{"compound": "Au3In", "space_group": "Pm-3m", "method": "DFT-LDA", "ΔH_f [eV/atom]": -0.1}
{"compound": "Mg3GaN", "space_group": "Pm-3m", "method": "AM05", "ΔH_f [eV/atom]": -0.4}
{"compound": "Sc2TiGaC (scandium titanium gallium carbide)", "space_group": "P4/mmm", "method": "MACE-MPA-0 (machine-learned potential)", "lowest zone-center optical phonon frequency (negative if imaginary) [cm-1]": 115.3}
{"compound": "BaZrAs2", "space_group": "P63/mmc", "method": "PET-OMat-S (machine-learned potential)", "remark": "without LO-TO splitting", "highest Γ-point phonon frequency [cm-1]": 204}
{"compound": "intermetallic SrNb2Cu2", "space_group": "I4/mmm", "system": "at the lattice parameters of SrNb2Ir2", "method": "DFT-LDA", "DOS within ~0.2 eV of E_F [states/eV per atom]": 1.557}
{"compound": "intermetallic Mg4IrCu", "space_group": "I422", "method": "hybrid DFT (HSE06)", "ΔH_f [eV/atom]": -0.3}
{"compound": "ZnAl2Te4", "space_group": "I-4", "system": "on the lattice of CdAl2Te4", "method": "HSE06@PBE", "computed VBM–CBM gap [eV]": 2.3}
{"compound": "Y2SnS (yttrium tin sulfide)", "space_group": "R-3m", "system": "at the lattice parameters of Y2GeS", "method": "DFT (PBEsol)", "lowest zone-center optical phonon frequency (negative if imaginary) [cm-1]": 146.8}